| Compound | Case | Method | Minimum C–C bond length, adsorbate to surface [angstrom] |
|---|---|---|---|
| adsorbed CO on clean TiC(100) | adsorbed without dissociation, 0.82/nm² | rev-vdW-DF2 | 1.32 |